Calculated properties

formula & space group & system & experiment & theory & remark & formation energy [eV/atom] \\
\hline
TiMoC & P3m1 & - & - & PET-OMAD-S (machine-learned potential) & - & -0.55 \\
In₂GaAlP₄ & Cm & - & - & DFT-r2SCAN & - & -0.49 \\
InBAlAs₃ & Imm2 & - & - & DFT-PBEsol & - & 0.01 \\
cobalt monoboride & Cmcm & - & - & DFT-PBEsol & - & -0.46 \\
InGaScAlO₆ & Cm & - & - & MACE-MPA-0 (machine-learned potential) & - & -2.54 \\
BaZrAl₄Si₃Ge & Pm & - & - & MACE-MPA-0 (machine-learned potential) & - & -0.21 \\
ordered Sb₂Se₁.₅Te₁.₅ & P2/m & - & - & PBE+D3(BJ) & - & -0.19 \\
InB₅N₆ & P31m & - & - & PET-MAD-S 1.6 (machine-learned potential) & - & -0.86 \\
CdZnNCl & R3m & - & - & PBE+D3 & doubtful: it includes the strain energy of another functional's geometry & -0.28 \\
Janus PtSSe & P3m1 & 2D sheet, 1 layer & - & SevenNet-0 (machine-learned potential) & doubtful: it includes the strain energy of another functional's geometry & -0.35 \\
Sc2TiRu3 & P-3m1 & - & - & PET-OMat-S (machine-learned potential) & - & -0.59 \\
Sc₃InGaN₅ & Cm & - & - & DFT-r2SCAN & doubtful: it includes the strain energy of another functional's geometry & -1.27 \\
wurtzite AlSb & P63mc & - & AlSb (cubic, F-43m): formation enthalpy -50.2 kJ/mol (298 K) & PBE+D3 & doubtful: it includes the strain energy of another functional's geometry & -0.17 \\
Al₃GaPSb₃ & Amm2 & - & - & PET-OMAD-S (machine-learned potential) & - & -0.15 \\
thortveitite-type magnesium pyroarsenate & - & - & - & DFT-PBEsol & - & -1.93 \\
MgHg₂S₂Se & P3m1 & - & - & DFT-PBE & doubtful & -0.52 \\
ScIn₂AlN₄ & Cm & - & - & r2SCAN+SOC & doubtful: it includes the strain energy of another functional's geometry & -0.87 \\
dinickel boride & I4/mcm & - & formation enthalpy -63.8 kJ/mol (tetragonal, 298 K) & DFT-PBEsol & doubtful: it includes the strain energy of another functional's geometry & -0.35 \\
InSbSe3 & R3m & sheet, 1 layer & - & vdW-DF-cx & - & -0.33 \\
NbWSe4 & C2/m & - & - & DFT-r2SCAN & doubtful: it includes the strain energy of another functional's geometry & -0.75 \\
Pt2CuZn & Fm-3m & - & - & MACE-MPA-0 (machine-learned potential) & - & -0.36 \\
α-germanium telluride & - & - & formation enthalpy -33.4 kJ/mol (298 K) & RPBE & - & -0.11 \\
CoNiAl₂ & P2₁ & - & - & DFT-PBEsol & - & -0.53 \\
Cu₁₀Hg₂Sb₄S₁₃ & I4̄2m & - & - & DFT-PBEsol & - & -0.23 \\